Simulation summary

GeVO4 (Cmmm) was studied in r2SCAN+U (remark: without LO-TO splitting), where its maximum zone-center phonon frequency (no LO-TO splitting) equals 829 cm^-1.
Within r2SCAN, LaScS3 (Pnma) (remark: without LO-TO splitting) is found to have a maximum zone-center phonon frequency (no LO-TO splitting) of 394 cm^-1.
Within r2SCAN, ordered ZnSiAs0.5P1.5 (C2) (remark: without LO-TO splitting) is found to have a maximum zone-center phonon frequency (no LO-TO splitting) of 484 cm^-1.
Within r2SCAN, strontium magnesium phosphide (SrMg5P4) (P-3m1) (remark: without LO-TO splitting) is found to have a maximum zone-center phonon frequency (no LO-TO splitting) of 360 cm^-1.
Within r2SCAN, CaMgVO4F (C2/c) (remark: without LO-TO splitting) is found to have a maximum zone-center phonon frequency (no LO-TO splitting) of 895 cm^-1.
Within r2SCAN+U, Ca2MnTaO6 (P21/m) (remark: without LO-TO splitting) is found to have a maximum zone-center phonon frequency (no LO-TO splitting) of 877 cm^-1.
Ac3O4I (P4/mmm) was studied in r2SCAN (remark: without LO-TO splitting), where its maximum zone-center phonon frequency (no LO-TO splitting) equals 490 cm^-1.
Within r2SCAN+rVV10, titanium oxyfluoride (C222_1) (remark: without LO-TO splitting) is found to have a maximum zone-center phonon frequency (no LO-TO splitting) of 945 cm^-1.